Tl3Mg2SnF9 (P-3m1) | r2SCAN | hole effective mass in the ab plane 10 mₑ | hole effective mass along [001] 12 mₑ
orthorhombic Bi$_{2}$W$_{2}$O$_{9}$ (Pbcn) | r2SCAN | m$_{h}$* along a 2.0 mₑ | hole effective mass along [001] 4.2 mₑ | hole effective mass along b 4.3 mₑ
La₃CuSnSe₇ (lanthanum copper tin selenide) (P6₃) | r2SCAN+rVV10 | hole effective mass in the ab plane 1.0 mₑ | hole effective mass along [001] 4.2 mₑ
orthorhombic BaB$_{4}$S$_{7}$ (Pmn2$_{1}$) | r2SCAN | hole effective mass along [001] 0.67 mₑ | m$_{h}$* along a 2.8 mₑ | hole effective mass along b 5.2 mₑ
monoclinic Sr$_{2}$VWO$_{6}$ (C2/m) | r2SCAN+U | effective hole mass along a direction tilted 2° from the normal to the a–b plane 0.59 mₑ | hole effective mass along b 11 mₑ | m$_{h}$* (2° from a) 43 mₑ
orthorhombic CaFeB$_{14}$ (Imma) | r2SCAN | m$_{h}$* along a 3.9 mₑ | hole effective mass along [001] 6.0 mₑ | hole effective mass along b 14 mₑ
ordered Rb₀.₅K₁.₅CrO₄ (P3̄m1) | r2SCAN | hole effective mass in the ab plane 7.2 mₑ | hole effective mass along [001] 26 mₑ
C15H21BrO (P21) | r2SCAN+rVV10 | hole effective mass along b 14 mₑ | m*$_{h}$ (21° off [101]) 17 mₑ
ZnMnTi(PO₄)₃ (Cc) | r2SCAN+U | m$_{h}$ at 10° to the (100) plane normal 2.5 mₑ | hole effective mass along b 3.4 mₑ | m$_{h}$* (10° from c) 4.0 mₑ
monoclinic CsTl$_{2}$SeF (P2$_{1}$/m) | r2SCAN+rVV10 | hole effective mass along b 0.29 mₑ | m$_{h}$* along a 0.38 mₑ | m$_{h}$* (⊥ ab plane) 11 mₑ
monoclinic Bi$_{2}$MgS$_{4}$ (C2/m) | r2SCAN | m$_{h}$* (4° from a) 0.95 mₑ | hole effective mass along b 2.1 mₑ | effective hole mass along a direction tilted 4° from the normal to the a–b plane 3.5 mₑ
monoclinic SbAsO$_{4}$ (P2$_{1}$/m) | r2SCAN+rVV10 | hole effective mass along b 0.48 mₑ | m$_{h}$* (4° from c) 1.2 mₑ | m$_{h}$ at 4° to the (100) plane normal 8.0 mₑ
monoclinic CaBiCuS$_{3}$ (P2$_{1}$/m) | r2SCAN | hole effective mass along b 0.49 mₑ
orthorhombic SnReO$_{4}$Cl (Pmn2$_{1}$) | r2SCAN+rVV10 | m$_{h}$* along a 5.4 mₑ | hole effective mass along b 8.8 mₑ | hole effective mass along [001] 14 mₑ
orthorhombic Bi$_{3}$FeO$_{6}$ (Cmc2$_{1}$) | r2SCAN+U | hole effective mass along b 1.8 mₑ | m$_{h}$* along a 2.0 mₑ | hole effective mass along [001] 2.0 mₑ
trigonal Ho$_{2}$LuN$_{3}$ (P$\bar{3}$m1) | r2SCAN | hole effective mass in the ab plane 0.46 mₑ | hole effective mass along [001] 0.48 mₑ
tetragonal LiCu$_{2}$PSe$_{4}$ (I$\bar{4}$2m) | r2SCAN | hole effective mass in the ab plane 0.85 mₑ | hole effective mass along [001] 0.64 mₑ
triclinic C$_{21}$H$_{19}$P (P1) | r2SCAN+rVV10 | m$_{h}$* (3° from a) 1.3 mₑ | effective hole mass along a direction tilted 7° from the normal to the a–b plane 5.8 mₑ | m$_{h}$* (7° from b*) 29 mₑ
rhombohedral Tl$_{2}$InNpI$_{6}$ (R3) | r2SCAN+rVV10 | hole effective mass in the ab plane 0.78 mₑ | hole effective mass along [001] 1.7 mₑ
trigonal BaGaSiH (P3m1) | r2SCAN | hole effective mass in the ab plane 0.49 mₑ | hole effective mass along [001] 1.0 mₑ
monoclinic MnHP$_{2}$O$_{7}$ (P2$_{1}$/c) | r2SCAN+U | m$_{h}$* (3° from c) 20 mₑ | hole effective mass along b 44 mₑ
La3TiO4Cl5 (Pnma) | r2SCAN | hole effective mass along b 1.0 mₑ | m$_{h}$* along a 3.1 mₑ | hole effective mass along [001] 3.4 mₑ
monoclinic Na$_{2}$Sc$_{2}$NpS$_{6}$ (C2/m) | r2SCAN | m$_{h}$* along a 3.9 mₑ | hole effective mass along b 14 mₑ
monoclinic Ca$_{3}$Co$_{2}$O$_{6}$ (C2/c) | r2SCAN+U | m*$_{h}$ (5° off [101]) 2.7 mₑ | m*$_{h}$ (13° off [10$\bar{1}$]) 4.2 mₑ | hole effective mass along b 30 mₑ